First-principles data

Q: What does HISS give for Co4Ga6NiPt in No. 139 (at a pressure of 10 GPa)?
A: The density of states within about 0.4 eV of the Fermi energy is 0.170 states/eV per atom.